First-principles data

| Compound | System | Method | Remark | Result |
|---|---|---|---|---|
| vacuum-separated HfO2 (011) slab containing 8 cation layers and constructed from the monoclinic structure (space group P21/c) | 3 O replaced by NH on each surface per 37 Å² cell | one-shot HSE06 on r2SCAN+rVV10 orbitals and geometries | this method missed its lab check; sensitive to the arrangement of H; the k-mesh can miss a band edge | E_vac − E_VBM(bulk) averaged over both surfaces 6.34 eV |
| free-standing (112) slab of tetragonal (P42/nmc) ZrO2 with 8 cation layers | orientation given for a 3.6 × 3.6 × 5.2 Å bulk cell, each surface carrying 3 adsorbed NH3 per 37 Å² | one-shot HSE06 on r2SCAN+rVV10 orbitals and geometries | not checked against measurements; it may have no barrier to the lower form; some molecules are loosely bound and turn easily; sensitive to the arrangement of H; only metastable; the k-mesh can miss a band edge | VBM depth below the mean vacuum level of the two faces 5.61 eV; average electron affinity (EA) of the top and bottom surfaces 0.68 eV; calculated energy band gap (counting any surface states) 4.94 eV |
| vacuum-separated Hf0.5Zr0.5O2 (-111) slab containing 5 cation layers and constructed from the monoclinic structure (space group P21/c) | Hf/Zr alternating plane by plane, after adsorption of 1 NH3 per side per 44 Å² cell | one-shot HSE06 on r2SCAN+rVV10 orbitals and geometries | not checked against measurements; sensitive to the arrangement of H; the k-mesh can miss a band edge | VBM depth below the mean vacuum level of the two faces 6.21 eV; average electron affinity (EA) of the top and bottom surfaces 0.85 eV; calculated energy band gap (counting any surface states) 5.36 eV |